Calculated properties

clean Cu(111) + 1.5 Cl/nm², recoil ejection of CuCl from the surface, kick along the outward normal to the group CuCl as a whole with ligands that it shared with its neighbours, which has 9 Cu-Cu and 2 Cl-Cu bonds to the surface and whose Cu lies 1.84 Å below the highest atom, 0.66 nm² cell at 0 K, one trajectory after a recoil of 4.85 eV by r2SCAN molecular dynamics -> z(16.97 fs) − z(0) for CuCl 0.510 Å, z(35.24 fs) − z(0) for CuCl 1.01 Å, z(57.7 fs) − z(0) for CuCl 1.56 Å, z(81.33 fs) − z(0) for CuCl 2.04 Å, z(110.09 fs) − z(0) for CuCl 2.53 Å, z(150.28 fs) − z(0) for CuCl 3.05 Å